Calculated properties

r2SCAN gives NiPtBe2 (space group Fm-3m) a crystallographic density Dx of 11.21 g/cm^3, a formation energy with respect to competing phases of -31 meV/atom, an E_coh of 5.13 eV/atom and a density of states at the Fermi level of 0.36 per eV per atom.

r2SCAN predicts that LaHCl (space group P4/nmm) has a Fermi velocity (RMS average) of 2.76 10⁵ m/s and an intermediate-to-minimum plasma frequency ratio of 4.1.

r2SCAN+rVV10 gives LiGaH4 (space group #82) a calculated E_gap of 5.04 eV.

r2SCAN+rVV10 gives Cs2AgGaF6 (space group #164) a cell volume per atom of 17.2 A^3/atom.

r2SCAN+rVV10 predicts that CsW4S8 (space group P-1) has a crystallographic density Dx of 5.86 g/cm^3 and a formation energy with respect to competing phases of 46 meV/atom.

r2SCAN gives BiInS2 (space group #166) a total magnetic moment per atom of 0.00 Bohr magnetons per atom.

HSE06 gives SrPb2I6 (space group #162) a calculated E_gap of 3.47 eV.

PBEsol, at 300 K with vibrations predicts that Zr5BeSn3 (space group P63/mcm) has a PBEsol volume at 300 K including vibrational effects of 20.35 A^3/atom.

LDA predicts that Na12Ti2SiS12 (space group #114) has a crystallographic density Dx of 2.29 g/cm^3.

r2SCAN predicts that Na2BaSn (space group #59) has a crystallographic density Dx of 3.48 g/cm^3, a formation energy with respect to competing phases of 7 meV/atom and an E_coh of 2.30 eV/atom.

HSE06 gives LiSi2As3 (space group Cc) a calculated min. direct gap of 1.45 eV.

r2SCAN+D4 gives Ga4P3SCl (space group Pca21) a cell volume per atom of 21.6 A^3/atom.